DFT results

Within HSE06 on r²SCAN geometries, an In atom (bonded to 6 O; 3.75 Å from the defect) at an O vacancy holding one H (charge +1; as H on metal; the missing O was bonded to 1 In and 2 Zn; nearest metals Zn at 1.5 Å, Zn at 1.6 Å, In at 2.5 Å, Ga at 2.9 Å and Zn at 3.4 Å) in InGaZnO₄ (amorphous, low density, 5.53 g/cm³) (remark: such values missed their lab check, which had only other elements; a learned potential made the glass) is found to have a quadrupole coupling C_Q of ¹¹⁵In of -183 MHz.